Simulation summary

| Crystal | Space group | Theory | Remark | net magnetic moment μ [Bohr magnetons per atom] |
|---|---|---|---|---|
| MnSr$_{2}$TlO$_{5}$ | P4/mmm, #123 | r2SCAN+U | - | 0.00 |
| Hf$_{3}$Sr$_{4}$O$_{10}$ | I4/mmm, #139 | r²SCAN | - | 0.00 |
| Al$_{3}$Co$_{5}$W$_{2}$ | R$\bar{3}$m, #166 | r²SCAN | - | 0.60 |
| InRhDy | P$\bar{6}$2m, #189 | PBE | 4f moments left out | 0.00 |
| K₃MnCO₃As | P2₁ | r²SCAN | - | 0.00 |
| Ta$_{3}$Hf$_{2}$C$_{3}$N$_{2}$ | I4/mmm, #139 | r²SCAN | - | 0.00 |
| TiOsP | P-62m | r²SCAN | - | 0.00 |
| NpZrF8 | I4122 | r²SCAN | - | 0.30 |
| BaCa2F6 | P-3m1 | HSE06 | - | 0.00 |
| ScMgTe₂ | R3m, No. 160 | r²SCAN | the magnetic order is undecided | 0.23 |
| NaPdF3 | Pnma | HSE06 | - | 0.00 |
| Hg$_{3}$Tl$_{2}$Se$_{4}$ | C2/c, #15 | HSE06+D3 | - | 0.00 |